First-principles data

Ba2 O8 Si2 Ti1 in P4bm was studied in DD-RSH-CAM with spin-orbit coupling, where its theoretical excess of the least direct gap over the band gap by DD-RSH-CAM equals 0.05 eV.
Ga3 Na3 S4 in C2/m was studied in DD-RSH-CAM with spin-orbit coupling, where its theoretical excess of the least direct gap over the band gap by DD-RSH-CAM equals 0.04 eV.
SrH2 in Fm-3m was studied in DD-RSH-CAM with spin-orbit coupling, where its theoretical excess of the least direct gap over the band gap by DD-RSH-CAM equals 2.40 eV.
Within DD-RSH-CAM with spin-orbit coupling, Hg3 I2 In2 Se5 in P1 is found to have a theoretical excess of the least direct gap over the band gap by DD-RSH-CAM of 0.00 eV.
Cd2 Se4 Sn1 in I-4 was studied in DD-RSH-CAM with spin-orbit coupling, where its theoretical excess of the least direct gap over the band gap by DD-RSH-CAM equals 0.00 eV.
Cs2AgAlP2 in Ibam was studied in DD-RSH-CAM with spin-orbit coupling, where its theoretical excess of the least direct gap over the band gap by DD-RSH-CAM equals 0.10 eV.
K1 N2 Nb1 in I-42d was studied in DD-RSH-CAM with spin-orbit coupling, where its theoretical excess of the least direct gap over the band gap by DD-RSH-CAM equals 0.09 eV.
Within DD-RSH-CAM, Na2LiBe2F7 in P-421m is found to have a theoretical excess of the least direct gap over the band gap by DD-RSH-CAM of 0.28 eV.
Within DD-RSH-CAM with spin-orbit coupling, RbHg2PBr2 in P-4m2 is found to have a theoretical excess of the least direct gap over the band gap by DD-RSH-CAM of 0.15 eV.
Within DD-RSH-CAM with spin-orbit coupling, Br1 Cl2 Ge1 Rb1 in Pna2₁ is found to have a theoretical excess of the least direct gap over the band gap by DD-RSH-CAM of 0.11 eV.
Within DD-RSH-CAM with spin-orbit coupling, Br1 I1 Zn1 in I2₁2₁2₁ is found to have a theoretical excess of the least direct gap over the band gap by DD-RSH-CAM of 0.00 eV.
Within DD-RSH-CAM with spin-orbit coupling, C1 N2 Pb1 in C2/m is found to have a theoretical excess of the least direct gap over the band gap by DD-RSH-CAM of 0.20 eV.
Within DD-RSH-CAM with spin-orbit coupling, Ag2 I2 Te1 Zn1 in P3m1 is found to have a theoretical excess of the least direct gap over the band gap by DD-RSH-CAM of 0.00 eV.
SnBrF in Pnma was studied in DD-RSH-CAM with spin-orbit coupling, where its theoretical excess of the least direct gap over the band gap by DD-RSH-CAM equals 0.04 eV.
Within DD-RSH-CAM with spin-orbit coupling, Ge2 O6 Po1 in P-31m is found to have a theoretical excess of the least direct gap over the band gap by DD-RSH-CAM of 0.15 eV.
BeAl2O4 in R32 was studied in DD-RSH-CAM, where its theoretical excess of the least direct gap over the band gap by DD-RSH-CAM equals 0.14 eV.
Within DD-RSH-CAM with spin-orbit coupling, K1 P1 Sn1 in P3m1 is found to have a theoretical excess of the least direct gap over the band gap by DD-RSH-CAM of 0.04 eV.
Within DD-RSH-CAM with spin-orbit coupling, In1 K2 Na1 P2 in Ibam is found to have a theoretical excess of the least direct gap over the band gap by DD-RSH-CAM of 0.00 eV.
Ag1 Bi1 Cl2 S1 in Cmcm was studied in DD-RSH-CAM with spin-orbit coupling, where its theoretical excess of the least direct gap over the band gap by DD-RSH-CAM equals 0.00 eV.
O3 Si2 in R-3c was studied in DD-RSH-CAM, where its theoretical excess of the least direct gap over the band gap by DD-RSH-CAM equals 0.09 eV.
B1 K2 Na1 P2 in Immm was studied in DD-RSH-CAM, where its theoretical excess of the least direct gap over the band gap by DD-RSH-CAM equals 0.47 eV.
Within DD-RSH-CAM with spin-orbit coupling, wurtzite GaAs is found to have a theoretical excess of the least direct gap over the band gap by DD-RSH-CAM of 0.00 eV.
Within DD-RSH-CAM with spin-orbit coupling, N3 Na1 Zr2 in Immm is found to have a theoretical excess of the least direct gap over the band gap by DD-RSH-CAM of 0.22 eV.
Ge1 Na2 S4 Zn1 in I-4 was studied in DD-RSH-CAM with spin-orbit coupling, where its theoretical excess of the least direct gap over the band gap by DD-RSH-CAM equals 0.00 eV.